Calculated properties

PtCu₄Ga (space group P3̄m1), (101̄0) surface, slab thickness = 10.8 Å; PBEsol; E_vac − E_F 4.73 eV
zircon-type lanthanum orthovanadate, gallium replacing vanadium, sublattice concentration 1/6; r2SCAN; net spin magnetisation per cell 2 Bohr magnetons; maximum atom-resolved spin moment 0.382 Bohr magnetons
cubic columbium carbide, silicon replacing niobium, sublattice concentration 1/16; r2SCAN; substitution energy 3.89 eV
ordered In₀.₇₅Al₀.₂₅Sb (space group C2/m), (100) surface, slab thickness = 14.0 Å; PBEsol (remark: doubtful); DOS near E_F (about ±0.2 eV) 0.413 states/eV per atom
AgCuTl₂Cl₆ (space group I4/mmm), (100) surface, slab thickness = 13.7 Å; r2SCAN; ⟨d_NN⟩ 2.503 Å; slab thickness between the outermost nuclei 13.54 Å; minimum atomic pair distance r_min 2.210 Å
ordered Ba₀.₅Sr₀.₅NiZnGe₂ (space group C222); LDA; average volume per atom 18.4 Å³ per atom
TiAl₆ (space group C2/m), (100) surface, slab thickness = 4.7 Å; r2SCAN; specific surface energy 0.99 J/m^2
GaAl₃BAs₅ (space group Imm2), (100) surface, slab thickness = 7.7 Å; PBEsol; VBM depth below vacuum 4.95 eV
V₄AgTe₈ (space group I4̄m2), neutral tellurium vacancy (4-fold site), pure-element reservoirs, 26-atom supercell; SevenNet-l3i5 (machine-learned potential); ΔE_f 1.18 eV
L12 TiCo₃, lithium replacing cobalt, sublattice concentration 1/24; r2SCAN (remark: doubtful); DOS near E_F (about ±0.4 eV) 0.682 states/eV per atom; spin polarisation near the Fermi level -85.86 %; net spin magnetisation per cell 20.2 Bohr magnetons; maximum atom-resolved spin moment 1.421 Bohr magnetons
MnCr₂Se₄ (space group P1̄), neutral antisite chromium on the manganese sublattice, pure-element reservoirs, 28-atom supercell; r2SCAN (remark: doubtful: it includes the strain energy of another functional's geometry); ΔE_f 0.40 eV
ordered Sr₁.₅Ca₀.₅GeO₄ (space group Amm2); PBEsol (remark: doubtful: it relaxed to a cell whose proportions differ from the given one's by over 8%); average electron effective mass 0.40 mₑ